DFT-r2SCAN gives Co1 Ge3 Sc1 in Cmmm, no. 65 a mean interband ε2 from 800 to 2500 nm of 17. DFT-r2SCAN gives Al1 Nb1 V2 in P4/mmm, no. 123 a mean interband ε2 from 800 to 2500 nm of 29.